Crystal & Symmetry & Case & Theory & Surface energy [J m-2] \\
\hline
tetragonal dizinc stannate & P4$_1$22 & (100)-oriented surface, terminated by a half-occupied layer of Zn$_2$O$_4$ over ZnSn & r2SCAN & 1.2 \\